Simulation summary

amorphous In-Ga oxide (In:Ga = 2:1), O atom (bonded to 2 In and 1 Ga; to 3 In and 1 Ga without the defect; 3.68 Å from the defect) at an O vacancy holding two H (charge +2; as one H on metal and a hydroxyl; the missing O was bonded to 2 In and 1 Ga; nearest metals Ga at 1.9 Å, In at 2.2 Å, In at 2.2 Å, In at 3.4 Å and In at 3.7 Å) by HSE06 on r2SCAN geometries (remark: such values missed their lab check; a learned potential made the glass) -> ¹⁷O quadrupolar coupling constant C_Q 4.53 MHz
a-InGaZnO (In:Ga:Zn = 3:2:1), O atom (bonded to 2 In and 1 Ga; 2.68 Å from the defect) at an O vacancy holding one H (charge +1; as H on metal; the missing O was bonded to 1 In and 2 Ga; nearest metals Ga at 1.7 Å, Ga at 2.1 Å, In at 2.5 Å, Ga at 3.0 Å and Zn at 3.6 Å) by LAK on r2SCAN geometries (remark: such values missed their lab check; a learned potential made the glass) -> ¹⁷O quadrupolar coupling constant C_Q 5.03 MHz
amorphous In-Ga-Zn oxide (In:Ga:Zn = 4:1:1), O atom (bonded to 3 In and 1 Ga at 1.86 to 2.43 Å), defect-free, quenched sample 6 by HSE06 on r2SCAN geometries (remark: such values missed their lab check; a learned potential made the glass; the sign means little, as η is near 1) -> ¹⁷O quadrupolar coupling constant C_Q 2.79 MHz
amorphous In-Ga-Zn oxide (In:Ga:Zn = 1:1:4), O atom (bonded to 1 In and 3 Zn at 1.93 to 2.18 Å), defect-free, quenched sample 5 by HSE06 on r2SCAN geometries (remark: such values missed their lab check; a learned potential made the glass) -> ¹⁷O quadrupolar coupling constant C_Q -4.17 MHz
a-InGaZnO (In:Ga:Zn = 4:2:3), O atom (bonded to 1 In, 1 Ga and 1 Zn; 3.27 Å from the defect) at an O vacancy holding one H (charge -1; as H on metal; the missing O was bonded to 1 In, 1 Ga and 2 Zn; nearest metals Ga at 1.7 Å, Zn at 1.9 Å, Zn at 1.9 Å, In at 2.6 Å and Ga at 3.2 Å) by LAK on r2SCAN geometries (remark: such values missed their lab check; a learned potential made the glass; metals trap two of the electrons, and in HSE06 such forms are almost never as stable as charge +1) -> ¹⁷O quadrupolar coupling constant C_Q 4.09 MHz
a-InGaZnO (In:Ga:Zn = 5:1:3), O atom (bonded to 2 In and 2 Zn; 3.67 Å from the defect) at an O vacancy (charge 0; the missing O was bonded to 2 In and 2 Zn; nearest metals Zn at 1.5 Å, In at 1.9 Å, In at 2.0 Å, Zn at 2.9 Å and Zn at 3.5 Å) by HSE06 on r2SCAN geometries (remark: such values missed their lab check; a learned potential made the glass; the structure isn't a minimum in HSE06; the sign means little, as η is near 1) -> ¹⁷O quadrupolar coupling constant C_Q 2.08 MHz
Ga-Zn-O in the amorphous phase (Ga:Zn at. ratio 1:2), O atom (bonded to 1 Ga and 2 Zn; 2.83 Å from the defect) at an O vacancy with one H 2.1 Å away (charge +1; as H on metal; the missing O was bonded to 3 Ga; the metals nearest to the vacant site are Ga at 1.9 Å, Ga at 2.2 Å, Ga at 2.4 Å, Zn at 2.6 Å and Zn at 2.7 Å) by LAK on r2SCAN geometries (remark: such values missed their lab check; a learned potential made the glass) -> ¹⁷O quadrupolar coupling constant C_Q 3.86 MHz
amorphous In-Ga-Zn oxide (In:Ga:Zn = 10:1:1), O atom (bonded to 4 In; 3.92 Å from the defect) at interstitial H (charge -1; as H on metal; nearest metals In at 1.9 Å, In at 2.0 Å, Zn at 2.5 Å, In at 3.0 Å and In at 3.6 Å) by DFT (r2SCAN) (remark: such values missed their lab check; a learned potential made the glass; usually not the lowest form at this charge) -> ¹⁷O quadrupolar coupling constant C_Q 2.76 MHz, ηQ 0.77
In-Zn-O in the amorphous phase (In:Zn at. ratio 2:1), O atom (bonded to 3 In and 1 Zn; 3.41 Å from the defect) at an O vacancy holding two H (charge 0; as two H on metals; the missing O was bonded to 1 In and 2 Zn; nearest metals Zn at 2.0 Å, In at 2.1 Å, Zn at 2.3 Å, In at 3.4 Å and In at 3.4 Å) by DFT (r2SCAN) (remark: such values missed their lab check; a learned potential made the glass) -> ¹⁷O quadrupolar coupling constant C_Q 3.18 MHz, ηQ 0.81
a-InGaZnO (In:Ga:Zn = 2:1:2), O atom (bonded to 2 In, 1 Ga and 1 Zn at 1.87 to 2.38 Å), quenched, defect-free, sample ID 5 by HSE06 on r2SCAN geometries (remark: such values missed their lab check; a learned potential made the glass) -> ¹⁷O quadrupolar coupling constant C_Q 3.66 MHz
In-Ga-O in the amorphous phase (In:Ga at. ratio 1:5), O atom (bonded to 1 In and 2 Ga; to 1 In and 3 Ga without the defect; 2.86 Å from the defect) at an O vacancy (charge 0; the missing O was bonded to 1 In and 2 Ga; nearest metals In at 1.8 Å, Ga at 1.8 Å, Ga at 3.0 Å, Ga at 3.1 Å and Ga at 3.5 Å) by DFT (r2SCAN) (remark: such values missed their lab check; a learned potential made the glass) -> ¹⁷O quadrupolar coupling constant C_Q 2.98 MHz, ηQ 0.35
In-Ga-O in the amorphous phase (In:Ga at. ratio 1:2), O atom (of a hydroxyl; neighbours Ga at 1.94 Å (which has 4 O), In at 2.13 Å (6 O); H at 0.984 Å; 0.98 Å from the defect) at interstitial H (charge -1; as a hydroxyl; nearest metals Ga at 2.5 Å, In at 2.6 Å, Ga at 2.8 Å, In at 2.9 Å and Ga at 2.9 Å) by HSE06 on r2SCAN geometries (remark: such values missed their lab check; a learned potential made the glass; metals trap two of the electrons, and in HSE06 such forms are almost never as stable as charge +1; includes a lasting rearrangement of the glass) -> ¹⁷O quadrupolar coupling constant C_Q 7.10 MHz, ηQ 0.52